{"compound": "Cl8 Mn3 Na2", "space_group": "#166", "method": "r²SCAN+U+rVV10", "remark": "the magnetic order is undecided", "magnetic moment per atom [Bohr magnetons per atom]": 0.00}
{"compound": "Nb1 Ru1", "space_group": "#123", "method": "DFT-PBE", "magnetic moment per atom [Bohr magnetons per atom]": 0.00}
{"compound": "Fe2 Si2 Th1", "space_group": "#139", "method": "DFT (r2SCAN)", "magnetic moment per atom [Bohr magnetons per atom]": 0.00}
{"compound": "Fe4 Ni1 S4", "space_group": "#63", "method": "r²SCAN+rVV10", "magnetic moment per atom [Bohr magnetons per atom]": 0.36}
{"compound": "Cl2 O3 Se1", "space_group": "#8", "method": "r²SCAN+D4", "magnetic moment per atom [Bohr magnetons per atom]": 0.00}
{"compound": "Ag2 Cd3 Cs3 F12", "space_group": "#1", "method": "DFT-PBE", "magnetic moment per atom [Bohr magnetons per atom]": 0.00}
{"compound": "Hf2 Rh2 Si1 Te1", "space_group": "#115", "method": "DFT (r2SCAN)", "magnetic moment per atom [Bohr magnetons per atom]": 0.00}
{"compound": "Co4 Mn3 Ti1", "space_group": "#229", "method": "DFT (r2SCAN)", "magnetic moment per atom [Bohr magnetons per atom]": 1.65}
{"compound": "Cs2 Pd3 S4", "space_group": "#69", "method": "DFT-PBE", "magnetic moment per atom [Bohr magnetons per atom]": 0.00}
{"compound": "GdBeB", "space_group": "P-6m2", "method": "DFT (r2SCAN)", "magnetic moment per atom [Bohr magnetons per atom]": 2.45}
{"compound": "F8 Pb1 Sn1", "space_group": "#12", "method": "DFT (r2SCAN)", "magnetic moment per atom [Bohr magnetons per atom]": 0.00}
{"compound": "CsI", "space_group": "R-3", "method": "DFT-PBE", "magnetic moment per atom [Bohr magnetons per atom]": 0.00}
{"compound": "Li1 Lu1 O2", "space_group": "#15", "method": "DFT (r2SCAN)", "magnetic moment per atom [Bohr magnetons per atom]": 0.00}
{"compound": "Cl12 Mn3 W2", "space_group": "#8", "method": "r²SCAN+U+rVV10", "remark": "the magnetic order is undecided", "magnetic moment per atom [Bohr magnetons per atom]": 0.88}
{"compound": "Cl1 I1 Pb1", "space_group": "#62", "method": "DFT (r2SCAN)", "magnetic moment per atom [Bohr magnetons per atom]": 0.00}
{"compound": "Co4 Mn1 Ni1", "space_group": "#174", "method": "DFT (r2SCAN)", "magnetic moment per atom [Bohr magnetons per atom]": 1.86}
{"compound": "F6 Fe1 K2", "space_group": "#12", "method": "DFT (r2SCAN)", "magnetic moment per atom [Bohr magnetons per atom]": 0.00}
{"compound": "Li2MgSn", "space_group": "F-43m", "method": "DFT (r2SCAN)", "magnetic moment per atom [Bohr magnetons per atom]": 0.00}
{"compound": "Na2Zn(C2O4)2", "space_group": "P-1", "method": "hybrid DFT (HSE06)", "magnetic moment per atom [Bohr magnetons per atom]": 0.00}
{"compound": "Sr3FeMoO7", "space_group": "I4mm", "method": "DFT (r2SCAN)", "magnetic moment per atom [Bohr magnetons per atom]": 0.04}
{"compound": "Te1 Tl1", "space_group": "#225", "method": "r²SCAN+rVV10", "magnetic moment per atom [Bohr magnetons per atom]": 0.00}
{"compound": "LiCrSi2O6", "space_group": "C2/c", "method": "DFT (r2SCAN)", "magnetic moment per atom [Bohr magnetons per atom]": 0.00}
{"compound": "Ba2BiAcO6", "space_group": "Fm-3m", "method": "DFT (r2SCAN)", "magnetic moment per atom [Bohr magnetons per atom]": 0.00}
{"compound": "Cl4 Rb1 Y1", "space_group": "#13", "method": "r²SCAN0", "magnetic moment per atom [Bohr magnetons per atom]": 0.00}